Calculated properties

* gaseous CuCp(PF3), name: (cyclopentadienyl)(trifluorophosphine)copper: PBE0-D3(BJ)//ωB97X-D3(BJ) (remark: not checked against measurements) ionisation energy (vertical) 8.08 eV, adiabatic ionization potential 7.79 eV, adiabatic electron affinity EA_ad 0.33 eV, anion VDE 3.00 eV
* gaseous Zr(CF3)Cl3, name: trichloro(trifluoromethyl)zirconium: B2GP-PLYP-D3(BJ)//ωB97X-D3(BJ) (remark: not checked against measurements) ionisation energy (vertical) 11.12 eV, adiabatic ionisation potential (AIP) for forming the rearranged cation 9.54 eV, EA_v 1.42 eV, adiabatic electron affinity EA_ad 1.96 eV, anion VDE 2.47 eV
* gaseous SiF3, name: silicon trifluoride: CCSD(T)//ωB97X-D3(BJ) (remark: not checked against measurements) ionisation energy (vertical) 10.67 eV, EA_v 1.64 eV, anion VDE 3.21 eV
* gaseous AlF2I, name: difluoroiodoaluminium: CCSD(T)//ωB97X-D3(BJ) ionisation energy (vertical) 10.57 eV, adiabatic ionization potential 10.16 eV